First-principles data

1. PtSnS₄ [P3̄m1, no. 164], neutral S monovacancy (V_S) (site 1 of 4), supercell of 36 atoms: TM computed largest energy gap near the Fermi level 0.714 eV, computed energy separation between the highest filled and lowest empty states 0.714 eV
2. MoW₅V₆ [C2/m, no. 12]: r2SCAN+SOC mean density of states in a window of roughly ±0.4 eV centred on EF 0.887 states/eV per atom
3. Mo₂SSe₂Te [P6̄m2, no. 187], neutral Mo-on-Se antisite (Mo_Se) (site 1 of 2), supercell of 36 atoms: rVV10 (remark: doubtful: the moment doesn't fit the electron count, so bands are partly filled on this k-mesh) total spin moment per cell 1.134 μ_B, largest atomic spin magnetic moment 0.577 μ_B
4. Al₆CuTa [P4/mmm, no. 123], neutral Al monovacancy (V_Al) (next to 8 Al and 4 Cu), supercell of 32 atoms: HSE06 hybrid DFT mean density of states in a window of roughly ±0.4 eV centred on EF 0.402 states/eV per atom